Computed values

1. NaBaGaF6 (P312), neutral point defect H_i, 27-atom cell: DFT (r2SCAN) (remark: doubtful: two programs disagree under PBEsol) maximum site-projected spin moment 0.832 Bohr magnetons
2. Cu2NiGeS4 (Fmm2): DFT (r2SCAN) (remark: doubtful) maximum site-projected spin moment 0.943 Bohr magnetons
3. LaCoSb2 (P4/nmm), (100) surface, 6.5 Å film: DFT (r2SCAN) maximum site-projected spin moment 1.939 Bohr magnetons
4. Na3CrO4 (I-42m): DFT (r2SCAN) maximum site-projected spin moment 0.825 Bohr magnetons
5. MnPt3O8 (R-3m), 2D sheet, 1 layer: r2SCAN+rVV10 (remark: not the ground state) maximum site-projected spin moment 2.769 Bohr magnetons
6. DyCuOSe (P4/nmm): HSE12s (remark: not the ground state) maximum site-projected spin moment 4.953 Bohr magnetons
7. CrRh2Te4 (C2/m), (1 1 0) face, 3.8 Å film: hybrid DFT (HSE06) maximum site-projected spin moment 3.636 Bohr magnetons
8. KCrO2 (P6_3/mmc): DFT-PBEsol (remark: not the ground state) maximum site-projected spin moment 2.571 Bohr magnetons